| Formula | Case | Functional | Remark | Zn 2p XPS binding energy shift vs. the mean over Zn atoms in the defect-free film [eV] |
|---|---|---|---|---|
| amorphous InGaZnO4 | Zn atom (neighbours O at 1.96, 1.98, 2.06, 2.16 and 2.27 Å; nearest metal Ga at 2.95 Å; 2.64 Å from the defect) at interstitial H (charge +1; as a hydroxyl; nearest metals Ga at 2.3 Å, Zn at 2.6 Å, In at 2.8 Å, In at 2.9 Å and In at 3.0 Å) | r2SCAN ΔSCF | not checked against measurements; a learned potential made the glass; includes a lasting rearrangement of the glass; without the cell's charged background, about 0.2 eV higher per unit of positive charge | -0.28 |